Crystal; Space group; System; Method; d_min(S-Co) [Å]; Distance between the S atom and the closest Co site of the perfect lattice [Å]; S jump distance [Å]
Co; P6₃/mmc; interstitial S diffusion, ferromagnetic, highest transition state on the 3D diffusion path, S with 9 Co neighbors; RPBE; 1.94; 1.45; 1.79